DFT results

compound & space group & system & functional & remark & result \\
\hline
O at the Σ3 (111)[1-10] symmetric tilt grain boundary in bcc W & - & interstitial, 5.75 solute atoms/nm² & r2SCAN + Landauer transport & this method missed its lab check on pure metals' clean boundaries; the functionals differ widely on the added resistance; may not be converged & Δγ$_{GB}$ (specific resistance change from the clean GB) -0.13 fΩ m²; area-normalized resistance 1.34 fΩ m²; mean electron reflectivity 53.1 %; conductance per area from the Landauer formula 0.3963 ×10¹⁵ S/m² \\
atomic I adsorbed on Si-terminated ZrSi2(021) (axes c < a < b) & - & - & RPBE//rev-vdW-DF2 & the same calculation in rev-vdW-DF2 missed its lab check on binding energies & harmonic ΔG$_{ads}$ at 200 °C, 10 Pa -1.42 eV; harmonic ΔG$_{ads}$ at 300 °C, 10 Pa -1.22 eV; harmonic ΔG$_{ads}$ at 400 °C, 10 Pa -1.01 eV \\
amorphous Ga2O3 & - & Ga atom (neighbours O at 1.89, 1.93, 1.96, 1.96 and 2.00 Å; nearest metal Ga at 2.89 Å; 5.22 Å from the defect) at an O vacancy holding two H (charge +1; as one H on metal and a hydroxyl; the missing O was bonded to 3 Ga; nearest metals Ga at 2.0 Å, Ga at 2.2 Å, Ga at 2.6 Å, Ga at 2.7 Å and Ga at 2.9 Å) & LAK on r2SCAN geometries & not checked against measurements; a learned potential made the glass; the isotropic part lacks core polarization; this form is never the stable one in HSE06 & A$_{iso}$(⁶⁹Ga) 78.0 MHz; principal value of A(⁶⁹Ga) with the smallest magnitude 74.2 MHz; principal ⁶⁹Ga HFCC (middle in magnitude) 74.2 MHz; principal ⁶⁹Ga hyperfine coupling constant of largest magnitude 85.6 MHz \\
intermediate in the aqueous cleavage of the Si-H bond of Si(OH)-H on an edge of a ten-atom cage cut from silicon and capped with H, as on a (100) face (a cluster model of silicon) by HF & - & 3 further explicit waters, etchant at 1 mol/L, associative path; at this point: adduct & B3LYP-D4/C-PCM & - & Si–H(leaving group) distance 1.494 Å; new-bond length d(Si–F) 1.845 Å; bond angle between the newly attached and departing groups 87 deg \\
a-HfO$_2$ (6.7 OH/nm²) & - & reaction O-H* + Hf(MeCp)2Me(OMe) → O-Hf(MeCp)2(OMe)* + CH4 (Hf(MeCp)2Me(OMe) = methoxo(methyl)bis(methylcyclopentadienyl)hafnium) at a full inhibitor layer of trimethoxy(propyl)silane (bound by Si(nPr)(OMe)3 + H* → SiC5H13O2* + CH4O; 2.5 per nm²), supercell area of 1.19 nm² & r2SCAN+rVV10 & not checked against measurements; from a constrained structure, not a true saddle; one patch of a glass that a learned potential made & ΔE‡ relative to the separated reactants 3.90 eV; reaction barrier from the adsorbed state 4.73 eV; shift of the transition-state energy by the inhibitor, inhibited less uninhibited surface, each at its best site 4.52 eV \\
CoSi2 & Fm-3m & Cu migration by the vacancy mechanism, on Co's site, paired with a vacancy of Co & PBEsol on r2SCAN geometries & the same calculation in r2SCAN missed its lab check; an upper bound & activation energy for diffusion with a frozen-in vacancy concentration 2.69 eV \\
4H-carborundum & - & Si-site Mn, 4H polytype, quasi-cubic (k) Si site, charge +1, 2 unpaired electrons, no free-carrier scattering, 1e20 defects/cm³, 300 K, relaxation-time approximation & PBEsol (partly with r2SCAN force constants) + T-matrix and Boltzmann transport & the same calculation in r2SCAN missed its lab check on dopants that give free carriers; the defect's scattering is probably a little low; leaves out scattering by the defect's spin or reorientation; from a small supercell, whose images affect the defect strongly & 50% accumulation frequency of the lattice thermal conductivity 3.3 THz; phonon MFP Λ at κ$_{cum}$/κ$_L$ = 50% 1100 nm \\
H$_2$SO$_4$-assisted hydrolysis of the Si–N bond in the silicon nitride cluster model SiF$_3$-N(SiH$_3$)$_2$ in aqueous solution & - & with 3 extra water molecules treated explicitly, 1 mol L⁻¹ preassembled etchant, via an associative pathway & B3LYP-D4/C-PCM & this method missed its lab check; ωB97M-V's Si-N barriers are far below those from measured etch rates & Gibbs free energy increase at 25 °C between the two points that define the ωB97M-V barrier 38.6 kJ/mol \\
β-Si3N4(0001) with 6.0 NH2 and 6.0 NH per nm² & - & band of the antisymmetric N-H stretch of hydrogen-bonded NH2 bonded to Si (one mode per cell) at the reacting site after the step Mo(CO)6 → Mo(CO)5* + CO, 1.5 nm² cell & r2SCAN+rVV10 & not checked against measurements; the product may have lower forms & infrared band strength per cell for out-of-plane polarisation 24 km/mol \\
amorphous ternary oxide containing gallium and zinc in a mole ratio of 1 to 5 & - & O atom (neighbours Zn at 1.94 Å (which has 4 O), Zn at 1.99 Å (4 O), Zn at 2.00 Å (4 O), Ga at 2.09 Å (5 O); 2.42 Å from the defect) at interstitial H (charge 0; as H on metal; nearest metals Zn at 1.7 Å, Zn at 1.7 Å, Zn at 2.4 Å, Ga at 3.0 Å and Ga at 3.3 Å) & LAK on r2SCAN geometries & a learned potential made the glass; this form is never the stable one in HSE06 & site-projected s spin magnetisation (PAW sphere) 0.003 electrons; α minus β p-electron population in the atom's PAW sphere 0.107 electrons \\
amorphous InGaZnO$_4$ containing an H_i defect & - & structure 7, 168 atoms per cell & DFT (r2SCAN) & a learned potential made the glass; not checked against measurements & mean O-site energy relative to the most stable form identified, over all O sites, +1 charge state 0.82 eV; SD of the energy over all O sites, q = +1 0.39 eV \\
gas-phase dissociation HfCp2H⁻ → HfCp2 + H⁻ & - & - & ωB97M-V//ωB97X-D3(BJ) & not checked against measurements; a ground state's spin is unsure; more diffuse functions might bind the anion more & dissociation energy (T = 0 K) 2.78 eV \\